Simulation summary

La3VO6 in Cmc2_1, No. 36 | HSE06 | calculated energy gap: 2.59 eV
ScSbO4 in Pnc2 | evGW0 | calculated energy gap: 5.13 eV
SbO(AsO4) in P212121 | r2SCAN+rVV10 | calculated energy gap: 2.91 eV
kotoite-type Cd3(BO3)2 | HSE06 | calculated energy gap: 3.23 eV
HfAs2O7 in C2, No. 5 | r²SCAN | calculated energy gap: 4.65 eV
HgF2·H2O in Pcca | r2SCAN+rVV10 | calculated energy gap: 1.46 eV
La2SeS2 in Pnma, No. 62 | HSE06+D3 | calculated energy gap: 1.32 eV
MgS5Cl4 in P1, No. 1 | HSE06 | calculated energy gap: 2.95 eV